Computed values

Rb2SnPbAsBi (space group Pm, No. 6) by r2SCAN → energy relative to the P3m1 ordering with 0% unlike pairs 0.612 meV per atom
Ta3NbW2C3 (space group P3m1, No. 156), P3m1 configuration, 25% heteroatomic pairs by mBEEF (remark: doubtful: it includes the strain energy of another functional's geometry) → energy relative to the P3m1 ordering with 0% unlike pairs -15.77 meV per atom